First-principles data

Within CCSD(T)//PBE0-D3(BJ), the gas-phase reaction Ru(allyl)2(cod) → Ru(allyl)(cod) + allyl (cod: 1,5-cyclooctadiene) (remark: not checked against measurements; the program warned about an electronic state) is found to have a bond dissociation enthalpy at 298 K of 276.0 kJ mol⁻¹.

Within harmonic transition-state theory on RPBE//rev-vdW-DF2, the loss of one H atom from adsorbed C₂H₂ to the Mo(321) surface, leaving CHC* and H* is found to have a log10 of the forward rate constant in s⁻¹ at 200 °C of 5.4, a log10 of the forward rate constant in s⁻¹ at 300 °C of 6.8, a log10 of the forward rate constant in s⁻¹ at 400 °C of 7.9, a log10 of the backward rate constant in site⁻¹ s⁻¹ at 300 °C and unit coverages of 4.0 and a log10 of the reaction probability per incident gas molecule at 300 °C of 0.0.

Within r2SCAN+rVV10//rev-vdW-DF2, Al(N(CH3)2)2F adsorbed on Al-terminated Al3Ti(110) (remark: the same calculation in rev-vdW-DF2 missed its lab check on binding energies) is found to have a harmonic ΔG_ads at 200 °C, 10 Pa of -1.50 eV, a harmonic ΔG_ads at 300 °C, 10 Pa of -1.18 eV and a harmonic ΔG_ads at 400 °C, 10 Pa of -0.87 eV.

Within r2SCAN+rVV10//rev-vdW-DF2, the SiOH/Ru(10-11) adsorption system (remark: the same calculation in rev-vdW-DF2 missed its lab check) is found to have a formation energy relative to H₂O(g), SiH₄(g) and H₂(g) of -3.52 eV.

Within ωB97X-D3(BJ), the gas-phase protolysis InCp + HCOOH → In(HCOO) + CpH is found to have an entropy change from separated reactants to the transition state on the singlet potential energy surface at 298 K and 1 bar of -147.4 J/(mol K) and a ΔZPVE from the separated reactants to the singlet TS of -11.5 kJ mol⁻¹.

Within HSE06 ΔSCF on r2SCAN+rVV10 geometries, a C atom (in C4H12NSi; bonded to 3 H and Si; one of 2 alike) of the adsorbed product of the step O-H* + SiMe2(NMe2)2 → O-SiMe2(NMe2)* + HNMe2 on hydroxyl-terminated α-Al₂O₃(0001) at a bridging OH coverage of 15.3 nm⁻² (at a coverage of 0.73/nm²) (remark: not checked against measurements; the product may have lower forms) is found to have a ΔBE(C 1s) relative to C bonded to 3 H and 1 Si in Me2Si(NMe2)2(g) of -0.92 eV.

Interstitial iron (Feᵢ) in zinc-blende Si₀.₅Ge₀.₅ (an ordered alloy, charge 0, spin 1, about Td symmetry, nucleus: Si with 4 Ge at 2.40 Å, 6.05 Å from the atom with the most spin, mean of 12 alike) was studied in PBEsol on HSE06 geometries (remark: the isotropic part lacks core polarization), where its isotropic ²⁹Si hyperfine parameter A_iso equals 0.62 MHz and its b(²⁹Si) (A∥ = a + 2b) equals 0.02 MHz.

a regular Ga-O bond near the interface of amorphous HfO2 on amorphous InGa3Zn2O8 (2.2 Å into the amorphous InGa3Zn2O8 from interface 1, total charge 0, reaction: Ga-O + HF → Ga-F + H-O) was studied in r2SCAN+rVV10 (remark: one path at one site in one model; the bonds that change differ from those named; an end point may not be fully relaxed; more than one step, with one saddle converged; the path dips below its end; the products have a lower arrangement; not checked against measurements), where its E_a,rev equals 0.61 eV.

Within ωB97M-V//PBE0-D3(BJ), the gas-phase reaction SnMe3(OiPr) → SnMe2(OiPr) + Me is found to have a bond dissociation enthalpy at 298 K of 289.1 kJ mol⁻¹, a Gibbs free energy of reaction at 298 K and 1 bar of 241 kJ mol⁻¹, a Gibbs free energy of reaction at 500 K and 1 bar of 208 kJ mol⁻¹ and a Gibbs free energy of reaction at 700 K and 1 bar of 175 kJ mol⁻¹.

Within RPBE-D3//r2SCAN+rVV10, Si₂H₆ on defective single-layer MoS₂ (unsupported), with 1 in 16 S sites of the top S layer vacant (molecularly adsorbed at 0.72 per nm²) (remark: not checked against measurements; at best metastable, as a reacted form is lower in r2SCAN+rVV10) is found to have an adsorption energy E_ads (negative = exothermic) of -0.40 eV.

H interstitial in amorphous In-Ga-Zn-O (In:Ga:Zn = 3:1:1) (-1 charge state, hydroxyl O coordinated to Ga (1.93 Å), In (2.27 Å) and Zn (2.28 Å), H 1.55 Å from its second-nearest O) was studied in r2SCAN (remark: a learned potential made the glass; this method's wavenumbers just missed their lab check), where its harmonic ν(O-H) equals 2887 1/cm, its O–H bond distance equals 1.004 angstrom and its Bader charge on H equals 0.62 e.

An In atom (bonded to 6 O; 2.65 Å from the defect) at an O vacancy holding one H (charge -1; as H on metal; the missing O was bonded to 1 In, 1 Ga and 1 Zn; nearest metals Ga at 1.4 Å, In at 1.8 Å, Zn at 2.2 Å, In at 3.2 Å and Zn at 3.3 Å) in amorphous indium gallium zinc oxide with an atomic ratio of In:Ga:Zn = 4:2:3 was studied in r2SCAN (remark: such values missed their lab check, which had only other elements; a learned potential made the glass; it may ionize in a larger cell; metals trap two of the electrons, and in HSE06 such forms are almost never as stable as charge +1), where its indium-115 quadrupolar coupling C_Q equals -134 MHz and its EFG asymmetry parameter η equals 0.71.

Within PBEsol, wurtzite GaN with La on 16.7% of the cation sites ((0001) film at -1% biaxial strain, one quasi-random Ga40La8N48 cell) (remark: not checked against measurements) is found to have an a lattice parameter of 3.283 angstrom and a c-axis lattice constant of 5.369 angstrom.

Within TASK on r2SCAN geometries, 3C-SiC (F-43m) with In on 1.56% of the Si sites (7.6×10²⁰ cm⁻³) (periodic array of neutral dopants, at the undoped r2SCAN lattice, no spin-orbit coupling) (remark: not checked against measurements; its carriers are neither clearly free nor bound; the valence band edge is ill-defined) is found to have a calculated minority-spin in-gap impurity band centroid above the valence band edge of 0.16 eV, a calculated bottom of the dopant-induced minority-spin band in the bandgap, referenced to the top of the valence band of 0.02 eV, a calculated top of the spin-down (minority) in-gap impurity band, referenced to the valence band top of 0.26 eV, a filling fraction of the minority-spin dopant-induced band in the bandgap of 54 %, an In contribution to the minority-spin impurity band in the band gap of 12 % and a degree of localisation of the minority-spin in-gap impurity band on the atoms neighbouring In of 28 %.

Within transition-state theory on rev-vdW-DF2//r2SCAN+rVV10, the reaction O-H* + Hf(NO3)4 → O-Hf(NO3)3* + HNO3 on hydroxylated ZrO₂(-111) in the monoclinic phase, with 4.5 bridging OH/nm² (surface cell area 1.33 nm², p = 10 Pa) (remark: this method missed its lab check on sticking probabilities; a higher saddle may lie on the way; a lower path may exist; includes a rearrangement of the surface; the adsorbed molecule has a nearly broken bond; the saddle may be that of another motion) is found to have an Arrhenius activation energy E_a with the adsorbed state as initial state, T = 250 °C of 1.59 eV and a lg(k/s⁻¹) for the reaction starting from the adsorbed state, 250 °C of -2.1.

Within r2SCAN + transition-state theory with a kT/h prefactor, vacant O site near the boundary between non-crystalline SiO₂ and non-crystalline InGaZnO₄ (2.2 Å into the amorphous InGaZnO4 from interface 1, total charge 0, reaction: the O vacancy + H2 → 2 H on its cations) (remark: one path at one site in one model; may include a change elsewhere in the stack; not checked against measurements) is found to have a lg(k_f/s⁻¹), ZPE-corrected, at 125 °C of 5.5, a lg(k_f/s⁻¹), ZPE-corrected, at 400 °C of 8.7, a log10 of the backward rate constant in s⁻¹, including ZPE correction, at 125 °C of 4.5 and a log10 of the backward rate constant in s⁻¹, including ZPE correction, at 400 °C of 8.2.

the gas-phase reaction Ti(N(CH3)2)3Cp → Ti(CH3NCH2)(N(CH3)2)Cp + HN(CH3)2 was studied in rev-vdW-DF2//PBE0-D3(BJ) (remark: the same calculation in ωB97M-V missed its lab check on main-group barriers; the saddle lies below the separated products), where its ΔH‡_298 (single step) equals 102.7 kJ mol⁻¹.

Within PBEsol, an ordered alloy with Sn on 1 of 16 Si sites in Si in Fd-3m (neutral Si15Sn cell of symmetry F-43m, in tension along [111], other stresses relaxed) (remark: not checked against measurements; earlier instabilities weren't tested) is found to have a theoretical tensile strength, taken at the first true-stress peak of 18.2 GPa, a nominal tensile strain at the stress maximum of 17.5 % and a relative change in theoretical tensile strength σ_th vs. the pure host of -10.2 %.

An O atom (neighbours Ga at 1.89 Å (which has 4 O), In at 2.09 Å (6 O), Zn at 2.18 Å (3 O), In at 2.18 Å (6 O); 2.99 Å from the defect) at interstitial H (charge -1; as H on metal; nearest metals Zn at 1.5 Å, Ga at 2.5 Å, Ga at 2.7 Å, In at 2.9 Å and Ga at 3.0 Å) in non-crystalline InGaZnO₄ formed by cooling at 3 kelvin per picosecond was studied in r2SCAN (remark: not checked against measurements; a learned potential made the glass; usually not the lowest form at this charge; includes a lasting rearrangement of the glass; without the cell's charged background, about 0.2 eV higher per unit of positive charge; with the core hole its sign may differ), where its ΔE_B(O 1s, initial state) with respect to the pristine-film O average equals 0.53 eV and its initial-state oxygen 1s core-electron binding energy minus that of the same atom without the defect equals 0.50 eV.

ZrCuSi₂ in P4/nmm, No. 129 (after r2SCAN structural relaxation) was studied in r2SCAN+SOC + Boltzmann transport with a constant relaxation time (remark: the same calculation in r2SCAN missed its lab check on Hall coefficients for a constant mean free path), where its weak-field ordinary Hall coefficient at 295 K with the magnetic field along the a axis equals 4.89 ×10⁻¹⁰ m³/C, its low-field ordinary R_H (295 K, H ∥ c) equals 0.408 ×10⁻¹⁰ m³/C and its ordinary Hall effect (OHE) coefficient averaged over orientations at 295 K (weak field, negative for electrons) equals 3.40 ×10⁻¹⁰ m³/C.

Within PBEsol ΔSCF on r2SCAN+rVV10 geometries, an N atom (in C3H10AlN; bonded to 3 C and Al) of reacted AlH3(NMe3) (split into C3H11AlN (on Co and Si) and H (on Co)) on bare CoSi2(111), ending in a Si-Co-Si trilayer (coverage 0.91 per nm²) (remark: its lab check passed, but had no case like this; other products may be lower; the hole is probably overscreened in this small cell) is found to have a BE(N 1s) relative to the Fermi edge with single-line experimental calibration of 401.47 eV.

Within PBEsol on r2SCAN geometries, P substituting for N at the I1 intrinsic stacking fault on (0001) in InN in P6₃mc, No. 186 (q = 0) (remark: not checked against measurements) is found to have an E_seg at the site nearest the fault plane, negative for binding of -0.066 eV.

Within r2SCAN+rVV10 with HSE06 band edges, a substitutional aluminum impurity at the cadmium site (Al_Cd) in wurtzite CdS (Δμ_i = 0 for all elements, relative to the elemental phases) (remark: not checked against measurements) is found to have a formation energy for E_F in the middle of the band gap of -1.53 eV and an equilibrium charge state for a mid-gap Fermi level of 1 e.

Within rev-vdW-DF2, breakdown of TiH(NH₂)Cl already adsorbed on N/Ti-terminated TiN(100) into TiHCl* and NH₂* is found to have a transition-state Ti–N bond length for the bond being broken of 3.19 angstrom, a modulus of the imaginary harmonic frequency of the transition structure on a rigid slab of 114 1/cm, a net QTAIM charge on the adsorbate in the transition state of -0.62 e and a change in forward activation energy on including zero-point energy of -0.01 eV.

The removal of one surface atom as CuCl2(g) on Cl-covered Cu(110) at a coverage of 16.7 Cl atoms/nm², starting from the clean surface (surface unit cell of 0.72 nm²) was studied in rev-vdW-DF2//r2SCAN+rVV10 (remark: not checked against measurements; a rebuilt layer, which a real surface needn't reach; an upper bound), where its ΔE_removal at the most favorable site found, with any ligands drawn from the surface equals 2.11 eV.

Within PBEsol, interstitial zinc (Znᵢ) in cuprite (Cu₂O) (lowest-energy state along the hop path) (remark: a rival form or path lies close; not checked against measurements) is found to have a relaxation volume in charge state 0 of -2.4 Å³.

Y-doped wurtzite AlN with Y on 33.3% of cation sites ((0001) film, +1% epitaxial strain, one Al₃₂Y₁₆N₄₈ SQS supercell, single-domain state) was studied in r2SCAN+rVV10 (remark: not checked against measurements), where its stress-form piezoelectric constant (e33) equals 2.25 C m⁻², its stress-form piezoelectric constant (e31) equals -0.75 C m⁻², its stress-form piezoelectric constant (e15) equals -0.35 C m⁻² and its effective thin-film piezoelectric coefficient e31,f equals -1.96 C m⁻².

Within PBEsol, anatase TiO2 with 1 Nd for Ti and 1 Ta for Ti in 8 formula units (lowest arrangement found, stress-free, space group P1, the ideal anatase cell's axes a ≤ b) (remark: the same calculation in PBEsol on the r2SCAN+rVV10 structure missed its lab check) is found to have a high-frequency dielectric constant along a of 6.07, an optical dielectric constant along the b axis of 5.88 and an ε^∞_cc of 5.43.

Within r2SCAN, a substitutional iridium impurity at the zirconium site (Ir_Zr) in rock-salt ZrN in Fm-3m, No. 225 (remark: not checked against measurements) is found to have a V_rel of -2.9 Å³, a biaxial strain coefficient of the formation energy, (001) plane, tensile strain positive of 75 meV/% and a strain coefficient of the formation energy for uniaxial stress along [100], tension positive of 31 meV/%.

Within PBE0-D3(BJ)//ωB97X-D3(BJ), gaseous InMeF(dmp) (name: (3-dimethylaminopropyl)fluoro(methyl)indium) (remark: not checked against measurements; the ion is at best metastable; a dipole-bound anion wouldn't show in this basis) is found to have an adiabatic electron affinity (rearranged anion) of -0.10 eV.

an isolated pair of neutral As and Os atoms (lowest electronic state found) was studied in scalar-relativistic r2SCAN, where its highest occupied molecular orbital energy at a separation of 0.35 Å equals -3.12 eV, its highest occupied molecular orbital energy at a separation of 0.4 Å equals -3.74 eV, its highest occupied molecular orbital energy at a separation of 0.45 Å equals -3.99 eV, its highest occupied molecular orbital energy at a separation of 0.5 Å equals -3.39 eV, its highest occupied molecular orbital energy at a separation of 0.6 Å equals -3.02 eV and its highest occupied molecular orbital energy at a separation of 0.7 Å equals -3.22 eV.

An O atom (bonded to 3 Ga; 2.92 Å from the defect) at interstitial H (charge -1; as a hydroxyl; nearest metals Ga at 2.4 Å, Ga at 2.4 Å, Ga at 2.5 Å, Ga at 2.5 Å and Ga at 2.6 Å) in amorphous Ga-Zn-O with Ga:Zn = 2:1 was studied in HSE06 on r2SCAN geometries (remark: such values missed their lab check; a learned potential made the glass; metals trap two of the electrons, and in HSE06 such forms are almost never as stable as charge +1), where its nuclear quadrupole coupling constant C_Q of ¹⁷O equals 4.01 MHz.